First-principles data

Crystal	Space group	Functional	Result
CuMg2GaS4 (110)	Pmn21	r²SCAN+rVV10	ionization energy 5.4 eV
Gd2Ni3	Cmce	r²SCAN	density 9.30 g/cm³; decomposition energy ΔEd (compound minus competing phases) 6 meV atom⁻¹; atomization energy per atom 4.72 eV/atom; Fermi-level density of states 0.67 per eV per atom